Simulation summary

Cl on an O dangling-bond site (one Al backbond) near the interface of a-Al2O3 on a MoS2 monolayer, 0.3 Å into the amorphous Al2O3 from interface 2 by r2SCAN+rVV10 (remark: one site in one model; shallow levels aren't counted; includes a wider rearrangement of the stack) -> stable charge across the gap of monolayer MoS2 0.00 e